Computed values

LaYTe3 (Cmcm); r2SCAN+rVV10; mean La on-site force constant: 85 N/m; mean Y on-site force constant: 105 N/m; mean Te on-site force constant: 81 N/m